Calculated properties

1. rhombohedral ordered Mg0.5Cd0.5Se0.5Te0.5 (11-20) [R3m], 8.8 Å film: PBEsol CBM depth below vacuum 3.76 eV
2. orthorhombic Nb3WMo2 (100) [Cmmm], 4.5 Å film: r²SCAN+SOC (remark: doubtful: it includes the strain energy of another functional's geometry) surface energy γ 2.75 J/m2
3. rhombohedral Rh2Co5Ni (11-20) [R3m], 5.1 Å film: SevenNet-0 (machine-learned potential) surface energy γ 2.36 J/m2
4. orthorhombic iron monoaluminide (001) [Imma], 8.2 Å film: r2SCAN E_vac − EF 4.40 eV
5. tetragonal Mg8Ga [I4/mmm]: r²SCAN+D3(BJ) E_form -0.02 eV/atom
6. orthorhombic Hf2Zr4CN5 [Pmmm], neutral carbon on the nitrogen site (C_N) (site 2 of 3), 48-atom cell: r2SCAN electronic DOS in a window of about ±0.4 eV centered on the Fermi energy 0.293 states/eV per atom
7. Cd2GeAs4 [Pnma], Cu substituting for Ge, 1 in 4: optB88-vdW (remark: doubtful: it includes the strain energy of another functional's geometry) substitution energy 1.63 eV
8. monoclinic Li2Cu2TeO6 [C2/m], neutral xenon at an interstitial site (Xe_i), 33-atom cell: r2SCAN maximum displacement of a host atom from its unrelaxed position 0.360 Å
9. monoclinic Ag2ZnSiO4 [Pc], substitutional sulfur on the oxygen site (S_O) (site 1 of 4), 1 in 16: HSE06 computed widest band gap in the vicinity of the Fermi level 1.749 eV, computed electronic gap between occupied and empty levels 1.749 eV
10. orthorhombic RbSrCl3 (001) [Pnma], 7.6 Å film: r²SCAN+SOC computed electronic band gap 5.27 eV
11. Mg3Y4Ru2 [P2/m]: AM05 (remark: doubtful: it includes the strain energy of another functional's geometry) E_form -0.15 eV/atom
12. hexagonal Hf4ZnGeC2 [P-6m2], substitutional scandium on the hafnium site (Sc_Hf) (site 2 of 2), 1 in 16: r2SCAN substitution energy 0.22 eV
13. monoclinic lead zirconate (010) [P21/c], 11.1 Å film: r²SCAN+rVV10 VBM depth below vacuum 5.19 eV
14. Sc4ZnN3 [P63/mmc]: SOGGA11 electronic DOS in a window of about ±0.4 eV centered on the Fermi energy 0.395 states/eV per atom
15. VAlO3 [P21/m], (001) surface, 14.0 Å film: r²SCAN+D3(BJ)-ATM (remark: not the ground state) CBM depth below vacuum 4.96 eV
16. orthorhombic ordered Ta0.5Nb0.5W3 (100) [Imm2], 7.9 Å film: vdW-DF2 electronic DOS in a window of about ±0.2 eV centered on the Fermi energy 0.938 states/eV per atom
17. monoclinic InGaAl4Sb6 [Pm], neutral gallium on the antimony site (Ga_Sb) (site 4 of 6), 48-atom cell: HSE06 (remark: doubtful: the k-mesh, or the interpolation on it, may be too coarse) computed widest band gap in the vicinity of the Fermi level 1.020 eV
18. gamma-Ba4Ta2O9 [P63/m], substitutional bromine on the oxygen site (Br_O) (4-fold site), 1 in 18: LDA net spin magnetic moment per cell 1 Bohr magnetons
19. orthorhombic ordered ScHf0.5Zr1.5Al3 [Imm2]: HSE06 computed electronic band gap 0.00 eV
20. tetragonal IrRh2Al3 (101) [P4/mmm], 11.3 Å film: r²SCAN+SOC electronic DOS in a window of about ±0.2 eV centered on the Fermi energy 0.269 states/eV per atom
21. orthorhombic MgY3Pd2CuAl2 (110) [Amm2], 3.8 Å film: HSEsol electronic DOS in a window of about ±0.2 eV centered on the Fermi energy 0.464 states/eV per atom
22. infinite-layer CaCuO2: BEEF-vdW electronic DOS in a window of about ±0.4 eV centered on the Fermi energy 0.203 states/eV per atom
23. orthorhombic Mo12PtSi3 [Pmmm], neutral carbon at an interstitial site (C_i), 32-atom cell, from the pure elements: PET-MAD-S 1.6 (machine-learned potential) E_f 3.11 eV
24. SrNi2Si2N [I4/mmm], neutral Si-on-Ni antisite, 30-atom cell: PBEsol electronic DOS in a window of about ±0.4 eV centered on the Fermi energy 0.340 states/eV per atom
25. tetragonal WPd7 [I4/mmm]: HISS electronic DOS in a window of about ±0.4 eV centered on the Fermi energy 0.497 states/eV per atom
26. Cd2HgSe2Te [Cm], (010) surface, 11.0 Å film: SG4 CBM depth below vacuum 4.33 eV
27. trigonal Sr2MgNiIn6 (10-10) [P-3m1], 17.9 Å film: r2SCAN E_vac − EF 3.45 eV
28. orthorhombic Zn6S5Se [C222], neutral sulfur-site vacancy (V_S) (site 1 of 3), 24-atom cell: PBEsol+D3 computed widest band gap in the vicinity of the Fermi level 1.771 eV, computed electronic gap between occupied and empty levels 1.771 eV
29. ScHf2N3 [P-3m1]: PET-OMat-S (machine-learned potential) VRH shear modulus G 155.1 GPa, polycrystalline Young's modulus (Hill) 380.7 GPa, elastic stiffness c11 434.9 GPa, elastic stiffness c12 126.5 GPa, elastic stiffness c13 138.6 GPa, elastic stiffness c33 415.5 GPa
30. hexagonal Ta6FeAlGa [P-6]: MS-B86bl E_form -0.17 eV/atom
31. CdZn2S2Te [Imm2]: LDA (remark: doubtful: it includes the strain energy of another functional's geometry) E_form -0.61 eV/atom
32. tetragonal YNbAsO (100) [P4/nmm], 3.9 Å film: PBEsol E_vac − EF 4.27 eV